Simulation summary

r²SCAN+rVV10 predicts that a rearranged form of bare β-Ga2O3(010), after adsorbing 10.2 HCl per nm² (1.37 nm² cell) (remark: a rebuilt layer, which a real surface needn't reach; from a provisional projection) has an ICOHP(Cl-Ga), mean for added Cl bonded to 1 Ga of -6.53 eV and an average Cl–Ga ICOBI of added Cl atoms coordinated to 1 Ga of 0.83.